Crystal & Symmetry & System & Theory & Vacuum work function [eV] \\
\hline
MgTi4Rh5 & P4/mmm & (110) surface, 4.4 Å film & HSE06 & 4.2 \\